Calculated properties

formula, symmetry, functional, result
cesium potassium copper chloride (Cs2KCu2Cl6), C2/m, r2SCAN+U+rVV10, nearest neighbours (Cu–Cl) 2.19 Å; nearest neighbours (K–Cl) 3.02 Å; nearest neighbours (Cs–Cl) 3.44 Å
Cu-Au-Zn compound Cu2Au5Zn, I4/mmm, r²SCAN, nearest neighbours (Au–Au) 2.79 Å; nearest neighbours (Au–Zn) 2.79 Å; nearest neighbours (Cu–Au) 2.79 Å
VO(H2PO4)2, P4/ncc, r2SCAN+U, nearest neighbours (H–O) 0.98 Å; nearest neighbours (P–O) 1.50 Å; nearest neighbours (V–O) 1.61 Å
La2Si, C2/m, r²SCAN, nearest neighbours (Si–Si) 2.44 Å; nearest neighbours (La–Si) 3.11 Å
Ti-Ta-Fe compound TiTa3Fe4, P4/mmm, r²SCAN, nearest neighbours (Ta–Fe) 2.62 Å; nearest neighbours (Ti–Fe) 2.62 Å
Ba8As5S, I-4, r2SCAN+rVV10, nearest neighbours (Ba–S) 3.24 Å; nearest neighbours (Ba–As) 3.27 Å
C13H9BrN2, P-1, r2SCAN+rVV10, nearest neighbours (C–H) 1.08 Å; nearest neighbours (C–N) 1.16 Å; nearest neighbours (C–C) 1.36 Å; nearest neighbours (C–Br) 1.91 Å
Mo6RuGa, Pm-3, r²SCAN, nearest neighbours (Mo–Mo) 2.46 Å; nearest neighbours (Mo–Ga) 2.77 Å; nearest neighbours (Mo–Ru) 2.77 Å
Ba6PS2I3, C2/m, r2SCAN+rVV10, nearest neighbours (Ba–P) 3.14 Å; nearest neighbours (Ba–S) 3.16 Å; nearest neighbours (Ba–I) 3.56 Å
yttrium phosphide (Y7P3), P63mc, r2SCAN+rVV10, nearest neighbours (Y–P) 2.84 Å
C18H18O5, C2, r2SCAN+rVV10, nearest neighbours (C–H) 1.08 Å; nearest neighbours (C–O) 1.22 Å; nearest neighbours (C–C) 1.37 Å
K3Cd4F12, Im-3, r²SCAN, nearest neighbours (Cd–F) 2.18 Å; nearest neighbours (K–F) 2.73 Å
La-Mg-Zn-Al compound La2MgZn4Al3, P-4m2, r²SCAN, nearest neighbours (Zn–Al) 2.50 Å; nearest neighbours (Mg–Zn) 2.66 Å; nearest neighbours (La–Al) 3.31 Å
SrCa2TeO6, R-3, r²SCAN, nearest neighbours (Te–O) 1.93 Å; nearest neighbours (Ca–O) 2.32 Å; nearest neighbours (Sr–O) 2.46 Å
LuFeH5, Cmcm, r²SCAN, nearest neighbours (Fe–H) 1.55 Å; nearest neighbours (Lu–H) 2.17 Å
Ca-Mg-Au-Zn compound CaMgAuZn, F-43m, r²SCAN, nearest neighbours (Ca–Au) 2.99 Å; nearest neighbours (Ca–Zn) 2.99 Å; nearest neighbours (Mg–Au) 2.99 Å